{"compound": "gas-phase reaction RuO3 → RuO + O2", "method": "r2SCAN-D4//PBE0-D3(BJ)", "remark": "not checked against measurements; spin-orbit coupling is treated only roughly", "298 K enthalpy of reaction [kJ mol⁻¹]": 464.8}
{"compound": "gas-phase reaction CH3CH(CH3)NCHCHO → CH3CHCH2 + NHCHCHO", "method": "PBE0-D3(BJ)", "remark": "not checked against measurements", "298 K enthalpy of reaction [kJ mol⁻¹]": 108.2, "entropy of reaction at 298 K and 1 bar [J/(mol K)]": 176}
{"compound": "gas-phase silylation reaction MoOCl4 + Si2Cl6 → MoO(SiCl3)Cl3 + SiCl4", "method": "PW6B95-D3(BJ)//ωB97X-D3(BJ)", "remark": "not checked against measurements", "H(products) − H(reactants) at 298 K [kJ mol⁻¹]": -53.3}
{"compound": "gas-phase reaction MoOF4 + SiH3NHSiH3 → MoO(N(SiH3)2)F3 + HF", "system": "second reactant: a molecular model of an imide bridge; surface modeled: silicon nitride", "method": "PW6B95-D3(BJ)//ωB97X-D3(BJ)", "remark": "not checked against measurements", "H(products) − H(reactants) at 298 K [kJ mol⁻¹]": 23.8}
{"compound": "gas-phase reaction RhF3 + NH3 → RhF2(NH2) + HF", "method": "ωB97M-V//PBE0-D3(BJ)", "remark": "not checked against measurements; unsure, as CCSD(T) disagrees; a ground state's spin is unsure", "molar enthalpy of reaction, Δ_rH_m, at 298 K [kJ mol⁻¹]": -57.7, "Gibbs free energy change of the reaction at 298 K and 1 bar [kJ mol⁻¹]": -56, "Gibbs free energy change of the reaction at 500 K and 1 bar [kJ mol⁻¹]": -56, "Gibbs free energy change of the reaction at 700 K and 1 bar [kJ mol⁻¹]": -56}
{"compound": "gas-phase reaction CH3CH2C(O)CHCHCCH → CH2C(O)CHCHCCH + CH3", "method": "ωB97M(2)//PBE0-D3(BJ)", "remark": "not checked against measurements", "298 K enthalpy of reaction [kJ mol⁻¹]": 358.6}
{"compound": "ScBr3 + SiCl2 → Sc(SiBrCl2)Br2 (insertion, gas phase)", "method": "PW6B95-D3(BJ)//ωB97X-D3(BJ)", "remark": "the same calculation in ωB97M-V missed its lab check on transition metals' reaction enthalpies; the bond is only partly broken in the product", "H(products) − H(reactants) at 298 K [kJ mol⁻¹]": -93.8}
{"compound": "the gas-phase reaction HN(CH3)2 + SiCl(OSiH3)3 → HCl + Si(OSiH3)3(N(CH3)2)", "system": "second reactant: a molecular model of a chloride; surface modeled: silica", "method": "PW6B95-D3(BJ)//ωB97X-D3(BJ)", "remark": "not checked against measurements", "H(products) − H(reactants) at 298 K [kJ mol⁻¹]": 27.2}
{"compound": "gas-phase reaction Al(dmap)Cl2 → AlHCl2 + CH3N(CH3)CH2C(CH3)O", "system": "dmap: 1-dimethylamino-2-propoxide", "method": "ωB97M(2)//PBE0-D3(BJ)", "remark": "not checked against measurements", "298 K enthalpy of reaction [kJ mol⁻¹]": 318.5}
{"compound": "the gas-phase ligand exchange InCl3 + SiH3N(CH3)2 → In(N(CH3)2)Cl2 + SiH3Cl", "method": "r2SCAN-D4//ωB97X-D3(BJ)", "remark": "not checked against measurements", "H(products) − H(reactants) at 298 K [kJ mol⁻¹]": 44.9}
{"compound": "gas-phase reaction Ti(tBu)(OMe)3 → TiH(OMe)3 + Me2C=CH2", "method": "PBE0-D3(BJ)", "remark": "not checked against measurements", "molar enthalpy of reaction, Δ_rH_m, at 298 K [kJ mol⁻¹]": 115.2, "entropy of reaction at 298 K and 1 bar [J/(mol K)]": 171}
{"compound": "gas-phase reaction SiCl3(CH2CH2CH3) + Si(O)(OSiH3)3 → SiCl3(CH2CHCH3) + Si(OH)(OSiH3)3", "system": "second reactant: a molecular model of a non-bridging oxygen, which is an Si-O radical; surface modeled: silica", "method": "CCSD(T)//ωB97X-D3(BJ)", "remark": "not checked against measurements", "H(products) − H(reactants) at 298 K [kJ mol⁻¹]": -109.0}
{"compound": "metathesis reaction MoO2Cl2 + AlH(CH3)2 → MoH(O)2Cl + Al(CH3)2Cl in the gas phase", "method": "PW6B95-D3(BJ)//ωB97X-D3(BJ)", "remark": "not checked against measurements", "H(products) − H(reactants) at 298 K [kJ mol⁻¹]": -42.4}
{"compound": "gas-phase reaction H2O + SiH(OSiH3)3 → H2 + Si(OH)(OSiH3)3", "system": "second reactant: a molecular model of a hydride; surface modeled: silica", "method": "CCSD(T)//ωB97X-D3(BJ)", "remark": "not checked against measurements", "H(products) − H(reactants) at 298 K [kJ mol⁻¹]": -107.9}
{"compound": "the gas-phase reaction Ru(acac)2(CO)2 → Ru(acac)(CO)2 + acac", "system": "acac: acetylacetonate", "method": "ωB97M(2)//PBE0-D3(BJ)", "remark": "not checked against measurements", "298 K enthalpy of reaction [kJ mol⁻¹]": 335.0}
{"compound": "gas-phase oxidative addition of H2 to RhCl(PF3) to form RhH2Cl(PF3)", "method": "PW6B95-D3(BJ)//ωB97X-D3(BJ)", "remark": "the same calculation in ωB97M-V missed its lab check on transition metals' reaction enthalpies", "H(products) − H(reactants) at 298 K [kJ mol⁻¹]": -112.3}